Computed values

crystal  space group  case  method  remark  result
La$_{2}$MoO$_{5}$  P4/m  -  r²SCAN  -  volume 15.2 Å³ per atom
Mn$_{2}$MoO$_{6}$  P$\bar{1}$  -  r2SCAN+U  -  volume 11.2 Å³ per atom
Zr$_{3}$Co$_{2}$Pd$_{2}$Sn$_{3}$  I$\bar{4}$m2  j: 0.3, double counting: fixed, bands: r2scan, kelvin: 600  r2SCAN+DMFT at 600 K with J = 0.3 eV and a fixed double counting, paramagnetic  -  paramagnet's gap by DMFT 0.0 eV; paramagnet's largest lasting local moment along one axis by DMFT 0.66 μB; largest instantaneous local moment along one axis by DMFT 1.37 μB
NbW3O8  Imm2  -  r2SCAN+U  -  shear modulus 75 GPa; Young's modulus 205 GPa
Th$_{3}$Sb$_{3}$As(41$\bar{5}$0) surface  R3c  -  r2SCAN+rVV10  may be polar  surface energy 1.22 J/m²
Pt$_{4}$Au$_{5}$P  Cmmm  -  r²SCAN  -  density 18.18 g/cm³; states at Fermi level 0.33 per eV per atom
Cu$_{2}$FeAlO$_{5}$  P$\bar{1}$  -  r2SCAN+U  -  formation energy -1.72 eV per atom
Li$_{8}$MnCr(PO$_{4}$)$_{2}$P$_{2}$  P$\bar{4}$  -  HSE06  -  volume 11.8 Å³ per atom
TiCu$_{3}$Au$_{2}$  Pmm2  -  r²SCAN  -  net magnetic moment 0.05 μB per atom
Li$_{2}$C$_{2}$O$_{4}$·10H$_{2}$O  C2/m  -  HSE06  -  calculated band gap 5.42 eV
LaCF  C2/m  -  r2SCAN+rVV10  -  density 5.74 g/cm³; energy above competing phases -33 meV/atom; cohesive energy 6.52 eV/atom; states at Fermi level 0.27 per eV per atom
Mg5CrAs4  P21/m  -  r2SCAN+rVV10  the magnetic order is undecided  largest atomic moment 3.49 μB; magnetisation 0.23 T; size of the spin polarisation at Fermi level 100 %; lead of parallel spins over the best other order 0.0 meV per magnetic atom